First-principles data

[r2SCAN+rVV10] Zn(0001)/AlN(112̄0) (wurtzite type) stack: spacing = 2.17 Å
[HSE06 with r2SCAN's spin-orbit shift] GaSe/MgPSe₃ vdW heterojunction: calculated lower sheet's gap = 3.039 eV, calculated upper sheet's gap = 2.983 eV